Calculated properties

With SOGGA11, we obtain for Lu3Sb3TeO12 [P1] (remark: doubtful: it includes the strain energy of another functional's geometry) a formation energy referenced to the R-3 phases of Sb6TeO12 and Lu6TeO12 of 63.76 meV per atom.
Calculations on LuSb5TeO12 [P1] with rev-vdW-DF2 yield a formation energy referenced to the R-3 phases of Sb6TeO12 and Lu6TeO12 of 18.15 meV per atom.